Computed values

ordered Mg0.5Cd0.5SnPAs (P1)
functional: HSE06
volume: 26.6 Å³ per atom